Calculated properties

N2O on the bare GaAs(110) surface, coverage 0.74 per nm², reacted: split into N2 (unbound) and O (on Ga), 1 N-O bond opened by ωB97M-V//r²SCAN+rVV10 (remark: the same calculation in r2SCAN+rVV10 missed its lab check; other products may be lower) → reactive adsorption energy from the gas (negative if exothermic) -2.61 eV